1. Cd$_5$ZnO$_6$ in C2/m, no. 12, conduction electrons: HSE06 with spin–orbit coupling thermopower at 300 K for a doping level of 1e+18 cm⁻³ -271 uV/K, thermopower at 300 K for a doping level of 1e+19 cm⁻³ -105 uV/K, thermopower at 300 K for a doping level of 1e+20 cm⁻³ -27 uV/K
2. distorted perovskite CaHfS$_3$, free holes: r²SCAN with spin–orbit coupling thermopower at 300 K for a doping level of 1e+18 cm⁻³ 418 uV/K, thermopower at 300 K for a doping level of 1e+19 cm⁻³ 231 uV/K, thermopower at 300 K for a doping level of 1e+20 cm⁻³ 101 uV/K, thermopower at 300 K for a doping level of 1e+21 cm⁻³ 57 uV/K
3. AgZrF5 in Immm, electrons: r²SCAN with spin–orbit coupling thermopower at 300 K for a doping level of 1e+18 cm⁻³ -445 uV/K, thermopower at 300 K for a doping level of 1e+19 cm⁻³ -252 uV/K, thermopower at 300 K for a doping level of 1e+20 cm⁻³ -90 uV/K, thermopower at 300 K for a doping level of 1e+21 cm⁻³ -71 uV/K
4. La$_3$Ga$_2$AlO$_9$ in P$\bar{3}$m1, no. 164, free holes: r²SCAN with spin–orbit coupling thermopower at 300 K for a doping level of 1e+18 cm⁻³ 759 uV/K, thermopower at 300 K for a doping level of 1e+19 cm⁻³ 561 uV/K, thermopower at 300 K for a doping level of 1e+20 cm⁻³ 364 uV/K, thermopower at 300 K for a doping level of 1e+21 cm⁻³ 179 uV/K
5. anti-PbCl2-type Cs$_2$S, free holes: r²SCAN with spin–orbit coupling thermopower at 300 K for a doping level of 1e+18 cm⁻³ 666 uV/K, thermopower at 300 K for a doping level of 1e+19 cm⁻³ 468 uV/K, thermopower at 300 K for a doping level of 1e+20 cm⁻³ 277 uV/K, thermopower at 300 K for a doping level of 1e+21 cm⁻³ 117 uV/K
6. Fe2P-type Pt2Ge in P-62m, holes: HSE06 with spin–orbit coupling thermopower at 300 K for a doping level of 1e+18 cm⁻³ 2 uV/K, thermopower at 300 K for a doping level of 1e+19 cm⁻³ 2 uV/K, thermopower at 300 K for a doping level of 1e+20 cm⁻³ 2 uV/K, thermopower at 300 K for a doping level of 1e+21 cm⁻³ 2 uV/K
7. CdSeO$_4$·H$_2$O in P2$_1$/c, no. 14, free holes: r²SCAN with spin–orbit coupling thermopower at 300 K for a doping level of 1e+18 cm⁻³ 635 uV/K, thermopower at 300 K for a doping level of 1e+19 cm⁻³ 437 uV/K, thermopower at 300 K for a doping level of 1e+20 cm⁻³ 243 uV/K, thermopower at 300 K for a doping level of 1e+21 cm⁻³ 76 uV/K
8. BaZnAsF in P4/nmm, no. 129, free holes: HSE06 with spin–orbit coupling thermopower at 300 K for a doping level of 1e+18 cm⁻³ 487 uV/K, thermopower at 300 K for a doping level of 1e+19 cm⁻³ 291 uV/K, thermopower at 300 K for a doping level of 1e+20 cm⁻³ 120 uV/K, thermopower at 300 K for a doping level of 1e+21 cm⁻³ 44 uV/K
9. NH$_4$BAsO$_4$F in Cc, no. 9, free holes: r²SCAN with spin–orbit coupling (remark: The holes are so heavy that they may hop rather than move in bands, which the calculation assumes) thermopower at 300 K for a doping level of 1e+18 cm⁻³ 817 uV/K, thermopower at 300 K for a doping level of 1e+19 cm⁻³ 619 uV/K, thermopower at 300 K for a doping level of 1e+20 cm⁻³ 420 uV/K, thermopower at 300 K for a doping level of 1e+21 cm⁻³ 221 uV/K
10. ordered SrSe$_{0.5}$S$_{0.5}$ in P4/mmm, no. 123, conduction electrons: HSE06 with spin–orbit coupling thermopower at 300 K for a doping level of 1e+18 cm⁻³ -489 uV/K, thermopower at 300 K for a doping level of 1e+19 cm⁻³ -294 uV/K, thermopower at 300 K for a doping level of 1e+20 cm⁻³ -120 uV/K, thermopower at 300 K for a doping level of 1e+21 cm⁻³ -30 uV/K
11. Zn2SiS4 in I-42m, holes: r²SCAN with spin–orbit coupling thermopower at 300 K for a doping level of 1e+18 cm⁻³ 548 uV/K, thermopower at 300 K for a doping level of 1e+19 cm⁻³ 353 uV/K, thermopower at 300 K for a doping level of 1e+20 cm⁻³ 184 uV/K, thermopower at 300 K for a doping level of 1e+21 cm⁻³ 104 uV/K
12. Cu$_2$MgGeTe$_4$ in I$\bar{4}$2m, no. 121, conduction electrons: HSE06 with spin–orbit coupling thermopower at 300 K for a doping level of 1e+18 cm⁻³ -414 uV/K, thermopower at 300 K for a doping level of 1e+19 cm⁻³ -223 uV/K, thermopower at 300 K for a doping level of 1e+20 cm⁻³ -79 uV/K, thermopower at 300 K for a doping level of 1e+21 cm⁻³ -33 uV/K
13. GaNbF6 in R-3, holes: r²SCAN with spin–orbit coupling thermopower at 300 K for a doping level of 1e+18 cm⁻³ 665 uV/K, thermopower at 300 K for a doping level of 1e+19 cm⁻³ 467 uV/K, thermopower at 300 K for a doping level of 1e+20 cm⁻³ 274 uV/K, thermopower at 300 K for a doping level of 1e+21 cm⁻³ 112 uV/K
14. SrNiC$_2$ in Amm2, no. 38, free holes: HSE06 with spin–orbit coupling thermopower at 300 K for a doping level of 1e+18 cm⁻³ 471 uV/K, thermopower at 300 K for a doping level of 1e+19 cm⁻³ 278 uV/K, thermopower at 300 K for a doping level of 1e+20 cm⁻³ 119 uV/K, thermopower at 300 K for a doping level of 1e+21 cm⁻³ 47 uV/K
15. Li$_2$CaSiO$_4$ in I$\bar{4}$2m, no. 121, conduction electrons: HSE06 with spin–orbit coupling thermopower at 300 K for a doping level of 1e+18 cm⁻³ -403 uV/K, thermopower at 300 K for a doping level of 1e+19 cm⁻³ -213 uV/K, thermopower at 300 K for a doping level of 1e+20 cm⁻³ -67 uV/K
16. Ca$_3$Mg$_2$Cu$_2$As$_4$ in P$\bar{3}$m1, no. 164, conduction electrons: r²SCAN with spin–orbit coupling (remark: The undoped crystal's own electrons and holes change the coefficient by 10 μV/K or more up to 10¹⁸ per cm³ at 600 K and up to 10¹⁹ at 900 K, and the second set's often at heavier doping and lower temperature too. Those values, of which some even have their sign reversed, hang on the gap, and on giving electrons and holes the same relaxation time. r2SCAN usually makes a gap too narrow. HSE06 gives these bands a gap of 0.87 eV) thermopower at 300 K for a doping level of 1e+18 cm⁻³ -541 uV/K, thermopower at 300 K for a doping level of 1e+19 cm⁻³ -344 uV/K, thermopower at 300 K for a doping level of 1e+20 cm⁻³ -156 uV/K, thermopower at 300 K for a doping level of 1e+21 cm⁻³ -60 uV/K